{"compound": "orthorhombic NiPdO3", "space_group": "Cmmm", "method": "DFT (r2SCAN)", "crystallographic density Dx [g cm⁻³]": 6.98, "energy of cohesion [eV atom⁻¹]": 4.22, "DOS at EF [per eV per atom]": 0.23}
{"compound": "W3C2", "space_group": "Amm2", "method": "DFT (r2SCAN)", "crystallographic density Dx [g cm⁻³]": 16.51, "E_compound − E_competing phases [meV per atom]": 65, "energy of cohesion [eV atom⁻¹]": 7.90, "DOS at EF [per eV per atom]": 0.20}
{"compound": "monoclinic FeAl4", "space_group": "C2/m", "system": "without spin polarization", "method": "DFT (r2SCAN)", "crystallographic density Dx [g cm⁻³]": 3.69, "energy of cohesion [eV atom⁻¹]": 3.95, "DOS at EF [per eV per atom]": 0.331}
{"compound": "orthorhombic NiSnO3", "space_group": "Cmcm", "method": "r²SCAN+U", "crystallographic density Dx [g cm⁻³]": 6.96}